{"formula": "tetragonal HfNbCN", "sg": "P4/mmm", "xc": "LDA+SOC", "electronic DOS in a window of about ±0.2 eV centered on the Fermi energy [states/eV per atom]": 0.344, "mean carrier speed at the Fermi energy [10⁵ m/s]": 8.181}
{"formula": "monoclinic BeCd4Zn3Te8", "sg": "Pm", "xc": "PBE0@PBE", "calculated min. direct gap [eV]": 2.705}
{"formula": "monoclinic Hf2CN", "sg": "C2/m", "xc": "PBE", "average volume per atom [Å³/atom]": 12.2}
{"formula": "rhombohedral Mg2TiSiO6", "sg": "R3", "xc": "MACE-MPA-0 (machine-learned potential)", "B_0 [GPa]": 168}
{"formula": "orthorhombic ZrTi3Si4", "sg": "Pmmm", "case": "on the lattice of NbTi3Si4", "xc": "LDA", "electronic DOS in a window of about ±0.2 eV centered on the Fermi energy [states/eV per atom]": 0.537}
{"formula": "orthorhombic InAuAl2P4", "sg": "Pmm2", "xc": "PET-OMAD-S (machine-learned potential)", "remark": "without LO-TO splitting", "highest-frequency Γ mode without LO–TO splitting [cm-1]": 427}
{"formula": "rhombohedral Li2TaNbO6", "sg": "R3", "case": "R3 order with 77% unlike pairs", "xc": "PBEsol", "theoretical density [g/cm³]": 5.968, "⟨d_NN⟩ [angstrom]": 1.946, "cell parameter a [angstrom]": 5.141, "lattice parameter c [angstrom]": 27.99}
{"formula": "triclinic Mg5Zn3Se6Te2", "sg": "P1", "case": "P1 order with 58% unlike pairs", "xc": "LDA", "average volume per atom [Å³/atom]": 25.5}
{"formula": "YLuAl2O6", "sg": "P-3m1", "xc": "r2SCAN", "directionally averaged hole effective mass (harmonic mean) [m_e]": 1.274}
{"formula": "rhombohedral Ti4MoC5", "sg": "R-3m", "xc": "PBE", "average volume per atom [Å³/atom]": 10.2}
{"formula": "monoclinic TaNb2N3", "sg": "Cm", "case": "+3% biaxial strain in the (001) plane", "xc": "PBE", "strain energy [meV/atom]": 37.54, "mean in-plane stress σ_∥ (positive = tensile) [GPa]": 17.54}
{"formula": "ScBiSb2Se2Te4", "case": "2D form, +1.5% uniaxial strain along a shortest lattice vector", "xc": "PBE", "cell parameter a [angstrom]": 4.252, "b [angstrom]": 7.376, "⟨d_NN⟩ [angstrom]": 2.855, "vertical distance between the top and bottom atoms [angstrom]": 7.101, "shortest bond length from Se to its first coordination sphere [angstrom]": 2.706, "maximum distance from Se to its first-shell neighbors [angstrom]": 3.366}
{"formula": "orthorhombic HfZrSi2O8", "sg": "Pmm2", "xc": "PBE+D3(BJ)", "E_f [eV per atom]": -2.71}
{"formula": "In3GaTe2Se2", "case": "2D form, +1% uniaxial strain in its plane, at right angles to a shortest lattice vector", "xc": "PBEsol", "directionally averaged hole effective mass (harmonic mean) [m_e]": 0.233, "strain energy [meV/atom]": 0.370, "2D uniaxial stress σ (positive in tension) [N/m]": 0.467}
{"formula": "monoclinic MnFeSb2O6", "sg": "Cm", "xc": "PBE", "mean distance between the antimony site and the 3 closest atoms [angstrom]": 2.066}
{"formula": "orthorhombic FeNi3B2", "sg": "Fmm2", "case": "+1% uniaxial strain along [010]", "xc": "PBEsol", "remark": "not the ground state", "electronic DOS in a window of about ±0.2 eV centered on the Fermi energy [states/eV per atom]": 0.795, "degree of spin polarisation around E_F [%]": -26.93, "highest spin magnetic moment among all atomic sites [μB]": 1.707, "strain energy [meV/atom]": 0.862, "uniaxial normal stress (compression negative) [GPa]": 3.197}